Ga substituting for Si in AgAlSiO4 (I-4) (1 in 5) was studied in TM, where its theoretical largest eigenvalue gap in the neighborhood of the Fermi level equals 2.108 eV and its theoretical highest occupied to lowest unoccupied eigenvalue gap equals 0.000 eV.

Within r2SCAN, trigonal MnCo (P-3m1) is found to have a N(E) within ~0.2 eV of EF of 1.455 states/eV per atom and an average electron speed at the Fermi level of 2.459 10⁵ m/s.

Within HSE06, the (100) surface plane of tetragonal Na3CrO4 (I-42m) (5.0 Å thick film) is found to have a maximum site-projected spin moment of 0.833 μ_B.

Within r2SCAN, the V_F[0] defect (5-fold site) in tetragonal Cs2AgF5 (P4/mmm) (32-atom supercell) is found to have a total magnetization of the cell of 1 μ_B and a maximum site-projected spin moment of 0.552 μ_B.